Formula, Symmetry, System, Method, Result
In4Al4SbAs7, P2, interstitial H, "the study of a defect (r2SCAN+rVV10, against HSE06's band edges)", "defect formation energy (DFE) with EF at the center of the band gap, under defect-favoring growth conditions 1.79 eV"
cesium zirconium oxide (Cs₄Zr₅O₁₂), P3̄m1, -, r2SCAN+rVV10, atomic volume 17.0 Å^3/atom